compound  symmetry  method  result
AlAgSc  Amm2  optPBE-vdW  DOS within ~0.4 eV of E$_F$ 0.716 states/eV per atom
LaAgMgCa  Imm2  r²SCAN  DOS within ~0.4 eV of E$_F$ 0.767 states/eV per atom; max. Γ phonon freq. (computed cell) 210.1 1/cm; formation energy referenced to the Fm-3m phases of CaMg$_2$La and CaAg$_2$La 50.09 meV per atom